| Formula | Case | Functional | Remark | Result |
|---|---|---|---|---|
| V_O + N near the interface of a-SiO2 on a-InGaZnO4 | d_int = 3.1 Å (in a-InGaZnO4, from interface #2) | HSE06 hybrid DFT | one site in one model; the passivant doesn't stay bonded at the defect; its depth differs with its charge | total spin moment in charge state +5 0.00 μB; d_min of the N atom (bond to O, q = +5) 1.238 Å; IAO partial charge on N (charge state +5) 0.36 e |
| P on Ge's site with added H near the interface of pseudomorphic Si0.5Ge0.5 on Si(001) | Si0.5Ge0.5 side of interface 1, d = 3.5 Å | HSE06 hybrid DFT | one site in one model | total spin moment in charge state +1 1 μB; largest Hirshfeld atomic magnetic moment, on Ge, in charge state +1 0.30 μB |